DFT results

| Crystal | Symmetry | Case | Theory | Remark | Result |
|---|---|---|---|---|---|
| [Au(SO<sub>4</sub>)<sub>2</sub>(H<sub>2</sub>O)<sub>2</sub>]⁻ dissolved in water | - | square planar, singlet, ligand bound by 2 sulfuryl O; ligand, in any protonation state: sulfate | ωB97M-V/SMD//B3LYP-D4 with 12 explicit outer waters | - | total IAO charge on the outer water molecules 0.06 e |
| reaction of SiH<sub>2</sub>I<sub>2</sub> with H<sub>2</sub>O<sub>2</sub> to form SiHI<sub>2</sub>OOH and H<sub>2</sub> in the gas phase | - | - | PW6B95-D3(BJ)//ωB97X-D3(BJ) | - | ΔH of reaction at 298 K -77.9 kJ/mol |
| amorphous indium gallium oxide with an atomic In:Ga ratio of 1:2 | - | H atom (neighbours Ga at 1.66 Å (which has 3 O), In at 1.95 Å (4 O); nearest O at 2.70 and 2.77 Å) at an O vacancy holding one H (charge +1; as H on metal; the missing O was bonded to 1 In and 2 Ga; nearest metals Ga at 1.7 Å, In at 2.2 Å, Ga at 2.4 Å, In at 3.2 Å and Ga at 3.6 Å) | LAK on r2SCAN geometries | such values missed their lab check, which had only other elements; a learned potential made the glass | quadrupolar coupling C_Q(²H) 0.072 MHz; quadrupolar asymmetry parameter η<sub>Q</sub> 0.25 |
| In2O3 (Ia-3) with I on 1.04% of the O sites (4.8×10²⁰ cm⁻³) | - | periodic array of neutral dopants, at the undoped r2SCAN lattice, no spin-orbit coupling | DFT (r2SCAN) | not checked against measurements | E<sub>F</sub> relative to the CB edge 0.841 eV |
| surface reaction CH<sub>3</sub>CH(CH<sub>3</sub>)OH_ads → CH<sub>3</sub>CH(CH<sub>3</sub>)O_ads + H_ads on Mo(110) with 2.9 × 10¹⁴ cm⁻² of preadsorbed (CH<sub>3</sub>)<sub>3</sub>CN | - | A = 1.75 nm² | RPBE//rev-vdW-DF2 | the reactant is unbound in this method, so this means little | activation energy from the adsorbed reactant 0.52 eV |
| CuCl(110) | - | ligand transfer Cl* + Zn(C2H5)2 → C2H5* + ZnCl(C2H5), which hands C2H5 to a top Cu atom (originally bonded to 3 Cl), 1.60 nm² cell | RPBE//r2SCAN+rVV10 | r2SCAN+rVV10 missed its lab check on barriers; the saddle may be that of another motion; the whole slab distorted, so it may not be the real surface | ΔE‡ relative to the adsorbed state 0.58 eV; E<sub>TS</sub> − E<sub>separated</sub> reactants 1.10 eV; reverse activation energy from the adsorbed products -0.01 eV |
| clean 4H-SiC(11-20) surface | - | C atom (in CH3; bonded to 3 H, and to Si of the surface) of reacted SiMe3(NMe2) (split into C4H12NSi (on C and Si) and CH3 (on Si)), at a coverage of 0.93/nm² | r2SCAN+rVV10 | other products may be lower | r(C-H) 1.09 Å; C–Si(surf) bond length 1.88 Å; height above the topmost non-hydrogen atom of the adsorbate-free surface 1.7 Å |
| intermediate II of the aqueous-phase hydrolysis of Si–O in Si(OSiH<sub>3</sub>)<sub>2</sub>(OH)–OH (SiO<sub>2</sub> cluster) | - | 3 further explicit waters, in pure water, associative path; at this point: adduct | B3LYP-D4/C-PCM | - | d(Si–O) for the bond to the leaving group 1.698 Å |
| RhSi | P2<sub>1</sub>3, cubic | B20 structure, relaxed tension in the [110] direction | DFT (r2SCAN) | - | strain energy at 1% tensile strain 1.0 meV atom⁻¹; strain energy at 2.5% tensile strain 6.1 meV atom⁻¹; strain energy at 5% tensile strain 22.7 meV atom⁻¹; strain energy at 7.5% tensile strain 47.5 meV atom⁻¹; strain energy at 10% tensile strain 78.2 meV atom⁻¹; strain energy at 10.8% tensile strain 88.3 meV atom⁻¹ |
| HCHO adsorbed on the Rh(111) surface with 1.9 preadsorbed acetylacetonate ligands per nm² | - | 1.57 nm² cell, acac: acetylacetonate | rev-vdW-DF2 | - | net charge of the adsorbed species by Bader analysis -0.44 e; change in work function due to adsorption -0.03 eV; highest harmonic vibrational frequency of the adsorbate 2986 1/cm |
| Re | P6<sub>3</sub>/mmc, hexagonal | free-standing 0.46 nm diameter [0001] nanowire, 5 atoms per unit cell | PBEsol on rescaled r2SCAN geometries | not checked against measurements; the relaxation wasn't fully converged | formation energy per atom relative to the parent bulk crystal at 0 K 3.219 eV per atom; excess energy per unit nominal surface area at 0 K 4.04 J/m^2 |
| alpha-quartz SiO2 | P3221 | Al on Si's site next to interstitial K, in its lowest form at each charge | DFT (r2SCAN) | depends on the cell's size; one charge would lose its carrier to a band; not checked against measurements | pressure coefficient of ε(+1/0) − E<sub>V</sub> 12 meV/GPa; pressure coefficient of the depth of the (+1/0) charge transition level below the conduction band edge 81 meV/GPa |